Computed values

Compound; Space group; Case; Functional; Remark; Result
monoclinic HfO2; -; Mn-for-Hf substitution, overall spin moment 3 μB when the defect charge is 0, 4 μB when it is -1; HISS; such values missed their lab check; "Eem^vert (e⁻ capture, initial q = 0) 2.98 eV; vertical excitation energy from the defect level to the CBM, initial charge state -1 5.78 eV"
hexagonal GaN; -; H interstitial defect, overall spin moment 1 μB when the defect charge is 0, 0 μB when it is -1; DD-r²SCAN; "one charge is never the lowest (negative U); such values missed their lab check"; "Eem^vert (e⁻ capture, initial q = 0) 0.32 eV; vertical excitation energy from the defect level to the CBM, initial charge state -1 2.37 eV; Eem for hole capture at q = -1 (vertical, if radiative) 1.32 eV; vertical optical ionization energy, hole to the valence band, initial charge state 0 3.37 eV"
α-quartz SiO2; P3221, no. 154; pair made of an O vacancy defect and a Sn-for-Si substitution, overall spin moment 0 μB when the defect charge is 0, 1 μB when it is -1; DD-r²SCAN; such values missed their lab check; "Eem^vert (e⁻ capture, initial q = 0) 0.39 eV; vertical excitation energy from the defect level to the CBM, initial charge state -1 4.14 eV; Eem for hole capture at q = -1 (vertical, if radiative) 6.44 eV; vertical optical ionization energy, hole to the valence band, initial charge state 0 10.19 eV"
4H-SiC; -; pair made of a C vacancy defect and a Mg-for-Si substitution, at the h site of Si and the k site of C, spin moment 1 μB in charge state +1 and 0 μB in charge state 0; HISS; such values missed their lab check; "Eem^vert (e⁻ capture, initial q = +1) 2.55 eV; vertical excitation energy from the defect level to the CBM, initial charge state 0 3.53 eV; Eem for hole capture at q = 0 (vertical, if radiative) 0.15 eV; vertical optical ionization energy, hole to the valence band, initial charge state +1 1.13 eV"
beta-Si3N4; -; As-for-N substitution, 3-fold Si-coordinated N site, mean distance 1.73 Å, total magnetic moment 1 μB for q = +1 and 0 μB for q = 0, metastable configuration for q = 0; HISS; "one charge is never the lowest (negative U); such values missed their lab check"; "Eem^vert (e⁻ capture, initial q = +1) 2.95 eV; vertical excitation energy from the defect level to the CBM, initial charge state 0 4.58 eV; Eem for hole capture at q = 0 (vertical, if radiative) 2.05 eV; vertical optical ionization energy, hole to the valence band, initial charge state +1 3.68 eV"
beta-Ga2O3; -; pair made of an O vacancy defect and an O vacancy defect, O sites: CN = 3 to Ga, d_avg = 1.91 Å, and CN = 3 to Ga, d_avg = 1.87 Å, M = 1 μB (q = +1), 0 μB (q = 0), metastable at q = 0; r2SCAN; "one charge is never the lowest (negative U); the host also self-traps holes; such energies were too low in their lab check"; Eem for hole capture at q = 0 (vertical, if radiative) 1.29 eV
baddeleyite (ZrO2); -; Os-for-Zr substitution, overall spin moment 2 μB when the defect charge is 0, 1 μB when it is -1; HISS; "the host also self-traps holes; such values missed their lab check"; "Eem for hole capture at q = -1 (vertical, if radiative) 3.16 eV; vertical optical ionization energy, hole to the valence band, initial charge state 0 5.02 eV"
diamond cubic Si; Fd-3m, no. 227; pair made of a monovacancy and substitutional Sn, overall spin moment 1 μB when the defect charge is +1, 2 μB when it is 0; r2SCAN; "it has rearranged away from the named sites; the spin is unsure; depends on the cell's size; such energies were too low in their lab check"; "Eem^vert (e⁻ capture, initial q = +1) 0.65 eV; vertical excitation energy from the defect level to the CBM, initial charge state 0 0.68 eV; Eem for hole capture at q = 0 (vertical, if radiative) 0.09 eV; vertical optical ionization energy, hole to the valence band, initial charge state +1 0.13 eV"